Simulation summary

film of Si$_{0.6}$Al$_{0.4}$N$_{1.2}$ on GaN; dielectric-dependent PBE0 (remark: a learned potential made the glass); calculated insulator band gap: 4.328 eV
film of Zr$_{0.9}$Ga$_{0.1}$O$_{1.95}$ on Si; dielectric-dependent PBE0 (remark: a learned potential made the glass; this method failed its lab check); calculated insulator band gap: 5.646 eV
amorphous Al0.6La0.4O1.5 on 4H-SiC; dielectric-dependent PBE0 (remark: a learned potential made the glass); calculated insulator band gap: 6.324 eV
amorphous Si0.8Zr0.2O2 on Si; dielectric-dependent PBE0 (remark: a learned potential made the glass; this method failed its lab check); calculated insulator band gap: 8.981 eV
film of Ga$_{0.9}$Sn$_{0.1}$O$_{1.55}$ on 4H-SiC; dielectric-dependent PBE0 (remark: a learned potential made the glass); calculated insulator band gap: 4.338 eV
amorphous Sc0.9Sr0.1O1.45 on 4H-SiC; dielectric-dependent PBE0 (remark: a learned potential made the glass); calculated insulator band gap: 5.912 eV
amorphous MgO on AlGaAs2; dielectric-dependent PBE0 (remark: a learned potential made the glass; this method failed its lab check); calculated insulator band gap: 5.660 eV
film of SiO$_2$ on InGaP$_2$; dielectric-dependent PBE0 (remark: a learned potential made the glass; this method failed its lab check); calculated insulator band gap: 9.830 eV
amorphous Ti0.8Ga0.2O1.9 on GaAs; dielectric-dependent PBE0 (remark: a learned potential made the glass; this method failed its lab check); calculated insulator band gap: 4.833 eV
amorphous Si0.9Ti0.1O1.22N0.52 on 4H-SiC; dielectric-dependent PBE0 (remark: a learned potential made the glass); calculated insulator band gap: 6.336 eV
film of Sc$_{0.8}$Ta$_{0.2}$O$_{1.24}$N$_{0.31}$ on Si$_3$Ge; dielectric-dependent PBE0 (remark: a learned potential made the glass; this method failed its lab check); calculated insulator band gap: 4.624 eV
film of Zn$_{0.6}$Al$_{0.4}$O$_{1.2}$ on Si$_3$Ge; dielectric-dependent PBE0 (remark: a learned potential made the glass; this method failed its lab check); calculated insulator band gap: 4.737 eV